Simulation summary

According to RPBE, chalcopyrite CuAlS2 (I-42d) has a formation enthalpy of -0.8 eV per atom.
According to HSEsol, K2Mn(SO4)2·2H2O (P-1) has a formation enthalpy of -1.7 eV per atom. As measured, K2Mn(SO4)2(H2O)2 (phase not stated) has a formation enthalpy of -743.7 kcal/mol (298 K).
At the LAK level, fluorite EuF2 shows a formation enthalpy of -4.2 eV per atom. When it is measured, the formation enthalpy is -1188 kJ/mol, or -4.104 eV/atom.
According to HSEsol, rock-salt TiC (Fm-3m) has a formation enthalpy of -1.0 eV per atom. In the lab, TiC (Fm-3m) shows a formation enthalpy of -44.1 kcal/mol, or -0.956 eV/atom (298 K, composition TiC0.996, corrected with newer TiO2 formation heat, combustion calorimetry).
According to revPBE, MoSi2-type Hf2Cu (I4/mmm) has a formation enthalpy of -0.2 eV per atom.
At the DFT (LDA) level, Pb3Bi2S6 (Cmcm) shows a formation enthalpy of -0.5 eV per atom.
According to LAK, Ca12Al14O33 (I-4) has a formation enthalpy of -3.3 eV per atom. In the lab, Ca12Al14O33 (I-43d) shows a formation enthalpy of -19430 kJ/mol (298 K).
At the DFT (r2SCAN) level, AlB2-type TiB2 (P6/mmm) shows a formation enthalpy of -1.1 eV per atom. Measurements on it find a formation enthalpy of -323.84 kJ/mol (AlB2 type, 298 K).